First-principles data

Calculations on ZrAgIn (space group F-43m) with HISS (remark: doubtful: the gap is so narrow that the bands may be crossed or inverted) yield a calculated bandgap energy of 0.08 eV.